Computed values

Formula & Functional & Remark & Result \\
\hline
Co(0001) (P6_3/mmc) on top of CsICl2(12-32) (R-3m) & r2SCAN+rVV10 & this method failed a lab check: work of separation & work of separation 1.20 J/m² \\
LaScO3/SrZrxSn1−xO3 (x = 0.25) heterostructure grown on LaScO3(001) & a dielectric-dependent hybrid+SOC & this method failed a lab check: barrier for electrons & electron barrier from the first layer into the second -1.396 eV \\
Nb4AlC3(0001) (P6_3/mmc) on top of Pt3Te4(0001) (R-3m) & r2SCAN+rVV10 & - & work of separation 2.30 J/m²; shortest distance across 2.71 Å; contact potential -0.10 eV \\
HfSSe/ZrS2 vdW heterojunction & r2SCAN+rVV10 & - & binding energy 13.79 meV/Å²; spacing 3.335 Å; interface dipole -0.037 eV \\
TaSi2 on Si(001), with segregated In & r2SCAN with HSE06 band edges & this method failed its lab check & electron barrier 0.64 eV; hole barrier 0.48 eV \\
film of V(111) (Im-3m) on SrZn2P2(0001) (P-3m1) & r2SCAN+rVV10 with HSE06 band edges & this method failed a lab check: a barrier's change between two metals on one substrate & electron barrier 0.31 eV; hole barrier 1.13 eV \\
Si(111) covered by YSi, with Se segregated at the interface & r2SCAN with HSE06 band edges & this method failed its lab check & electron barrier 0.61 eV; hole barrier 0.51 eV \\
largely disordered AlY–Al2O3 interface, with 4.5 O/nm² at the interface & r²SCAN & a learned potential made the glass; this method failed its lab check & effective work function 2.960 eV \\
ZrSi(111) (Cmcm) on top of In4Se3(010) (Pnnm) & r2SCAN+rVV10 & this method failed a lab check: work of separation & work of separation 0.61 J/m² \\
Imm2 Cu2GeTe3(101) on P-3m1 PtSe2(0001) & r2SCAN+rVV10 & - & work of separation 0.52 J/m²; shortest distance across 2.42 Å; contact potential -0.25 eV \\
crystalline WC–ZrO2 interface, with 4.5 O/nm² at the interface & r2SCAN with HSE06 band edges & a learned potential made the glass; doubtful & hole barrier 2.827 eV \\
Ca3SnO(100) (Pm-3m) on top of NiF2(100) (P4_2/mnm) & r2SCAN+rVV10 & - & work of separation 1.28 J/m²; shortest distance across 2.14 Å; interface dipole -3.22 eV \\